Calculated properties

GaSc2AlN4 (space group Cm) by rVV10 (remark: doubtful: it includes the strain energy of another functional's geometry) => energy of mixing from GaAl3N4 and GaSc3N4 in the C2/m structure 51.48 meV/atom